Simulation summary

At the DFT-r2SCAN level, Ba3Ir2O9 [P-3m1] shows a volume of 14.6 Å³ per atom.